compound	space group	case	functional	remark	distance from Li to its nearest atom (in the bulk, charge +1) [Å]	Löwdin charge of Li (in the bulk, charge +1) [e]
gallium monoarsenide	#216	lithium interstitial at the As-core Lomer edge dislocation, Burgers vector 1/2⟨110⟩, line along ⟨110⟩, glide plane (001), core structure: 5/7 ring, one defect per 16.0 Å of line	DFT-r2SCAN	the crystal between the cell's cores is strongly sheared	2.50	0.76